NbTaO5 (space group P2_1/m); PBEsol; length of lattice vector a: 3.900 angstrom; b-axis length: 3.832 angstrom; c-axis length: 12.96 angstrom; crystal density: 6.069 g/cm³; mean NN distance: 1.889 angstrom; lattice angle β of the conventional cell: 90.11 °
(100)-oriented InScN2 surface (space group C2/m), d_slab = 9.7 Å; PBEsol; workfunction: 4.05 eV
Ni2HfCaC2 (space group P-4m2); LDA; DOS within ~0.4 eV of E_F: 0.466 states/eV per atom
Al2GaInP3As (space group Pm); PBEsol; cell volume per atom: 22.1 A^3/atom
Fe2O3 (space group R-3c), (0001) surface, 4.4 Å film; rigid-ion Morse (force field); surface energy: 3.64 J/m2; vs lab value: Fe2O3 (haematite, R-3c): mean surface energy 1.357 J/m² (surface free energy in vacuo)
tungstenite (WS2) (space group P6_3/mmc), Cl incorporated on the S sublattice, biaxial ε_∥ = +3% on (0001), doping level 1/16; LDA; calculated HOMO-LUMO energy gap ΔE_HL: 0.000 eV
zinc-blende GaP (space group F-43m), (110) surface, 9.6 Å film; PBEsol; E_vac − E_CBM: 4.46 eV; vs lab value: electron affinity 3.45 eV (single crystal, (110) face, cleaved surface, approximate preliminary value, photoemission)
WNbS4 (space group P-3m1), In incorporated on the W sublattice, 25% In doping; PBE+D3(BJ) (remark: doubtful); DOS within ~0.4 eV of E_F: 0.424 states/eV per atom
(010)-oriented TiHfO4 surface (space group P2_1/m), d_slab = 7.7 Å; PBEsol; E_vac − E_CBM: 3.56 eV
(10-10)-oriented HfN surface (space group P6_3/mmc), d_slab = 5.4 Å; r2SCAN (remark: doubtful); DOS within ~0.2 eV of E_F: 0.246 states/eV per atom
(001)-oriented BaSi surface (space group Cmcm), d_slab = 12.5 Å; PBE; workfunction: 2.40 eV
(010)-oriented TaTi surface (space group Cmmm), d_slab = 18.6 Å; PBE; mean NN distance: 2.778 angstrom; film thickness measured between the outermost atomic centers: 16.16 angstrom; smallest interatomic separation: 2.723 angstrom